## β-gallium oxide, vacancy–Be defect pair (V_O–Be_Ga), defect charge +1, pair on 4-fold Ga and 3-fold O sites, point group Cs
HSE06 at r2SCAN's lattice results
mean Be–O distance (defect Be to 3 O neighbours): 1.568 Å